La3NbO7 (space group Cmcm), -3.6% biaxial strain in the (001) plane by r2SCAN => d_max from Nb to its first coordination shell 2.046 Å, relative change in the (001) interplanar spacing 2.771 %
Ta2NbSi6 (space group C222), +1% biaxial strain in the (001) plane by PBEsol => d_max from Nb to its first coordination shell 2.842 Å, relative change in the (001) interplanar spacing -0.333 %
HfTi2NbN4 (space group Pmm2), at 3 GPa by PBE => d_max from Nb to its first coordination shell 2.267 Å, dilatation ΔV/V -1.071 %
TiNbCu2 (space group Pmm2) by PBE => d_max from Nb to its first coordination shell 2.827 Å